Calculated properties

With TPSS, we obtain for the (010) surface plane of GeSi₃ (P2₁/m, monoclinic) (7.8-Å-thick slab passivated with hydrogen) a VBM depth below vacuum of 4.9 eV.

Calculations on the (001) surface plane of c-Si (13.6-Å-thick slab passivated with hydrogen) with PBEsol yield a VBM depth below vacuum of 4.9 eV.